DFT results

r2SCAN+rVV10 predicts that a shorted capacitor of polar (Pca21) Hf0.5Zr0.5O2 (001) between N-ended TiN(111) electrodes (8 cation planes thick, ordered alloy, rock-salt TiN strained to fit the film, abrupt single-domain model, polarization counted from cubic fluorite, with 1/2 H added for each outermost cation at its top interface, polarized away from the top interface) (remark: not checked against measurements; an electrode reconstructed) has an internal electric field along the film normal (positive along the polarization) of 13.2 MV/cm.
LDA on r2SCAN+rVV10 geometries predicts that an MFM capacitor at V = 0 (film: Pca21 ZrO2 (001), both electrodes: W (110)) (8 cation planes thick, bcc W strained to fit the film, abrupt single-domain model, polarization counted from cubic fluorite, with 1/2 O removed for each outermost cation at its top interface, polarized away from the top interface) (remark: not checked against measurements) has an internal electric field along the film normal (positive along the polarization) of 2.6 MV/cm.
TASK on r2SCAN+rVV10 geometries predicts that the short-circuited TiN(111)/Pca2_1-HfO2(001)/TiN(111) heterostructure with each electrode terminated by its Ti plane (8 cation planes thick, rock-salt TiN strained to fit the film, abrupt single-domain model, polarization counted from cubic fluorite, with 1/2 O removed and 1/2 N added for each outermost cation at its top interface, polarized toward the top interface) (remark: not checked against measurements; a band edge is near the Fermi level in r2SCAN+rVV10, so carriers may spill into the film) has an internal electric field along the film normal (positive along the polarization) of -6.5 MV/cm.
RPBE on r2SCAN+rVV10 geometries predicts that an MFM capacitor at V = 0 (film: Pca21 ZrO2 (111), both electrodes: Ru (0001)) (6 cation planes thick, hcp Ru strained to fit the film, abrupt single-domain model, polarization counted from cubic fluorite, with 1/2 O removed and 1/2 F added for each outermost cation at its top interface, polarized toward the top interface) (remark: not checked against measurements) has an internal electric field along the film normal (positive along the polarization) of 0.9 MV/cm.
RPBE on r2SCAN+rVV10 geometries gives an MFM capacitor at V = 0 (film: Pca21 Hf0.5Zr0.5O2 (001), both electrodes: Mo (111)) (8 cation planes thick, ordered alloy, bcc Mo strained to fit the film, abrupt single-domain model, polarization counted from cubic fluorite) (remark: not checked against measurements; the electrode is strained by up to 6.3%; an electrode reconstructed) an internal electric field along the film normal (positive along the polarization) of 6.0 MV/cm.
RPBE on r2SCAN+rVV10 geometries gives a shorted capacitor of tetragonal (P42/nmc) Hf0.5Zr0.5O2 (100) between Ir(110) electrodes (8 cation planes thick, ordered alloy, clamped to the polar phase's lattice, pseudocubic indices, fourfold axis in the plane along the polar phase's long axis, fcc Ir strained to fit the film, abrupt single-domain model) (remark: not checked against measurements) an out-of-plane electric field strength in the film of 0.0 MV/cm.
LDA on r2SCAN+rVV10 geometries gives the short-circuited TaN(111)/Pca2_1-Hf0.5Zr0.5O2(001)/TaN(111) heterostructure with each electrode terminated by its Ta plane (8 cation planes thick, ordered alloy, rock-salt TaN strained to fit the film, abrupt single-domain model, polarization counted from cubic fluorite, with 1/2 O removed and 1/2 F added for each outermost cation at its top interface, polarized toward the top interface) (remark: not checked against measurements; an electrode reconstructed) an internal electric field along the film normal (positive along the polarization) of 3.6 MV/cm.
TASK on r2SCAN+rVV10 geometries gives an MFM capacitor at V = 0 (film: Pca21 Hf0.5Zr0.5O2 (001), both electrodes: W (110)) (8 cation planes thick, ordered alloy, bcc W strained to fit the film, abrupt single-domain model, polarization counted from cubic fluorite, with Nb in place of all the outermost cations and 1/2 O added for each outermost cation at its top interface, polarized away from the top interface) (remark: not checked against measurements) an internal electric field along the film normal (positive along the polarization) of 1.9 MV/cm.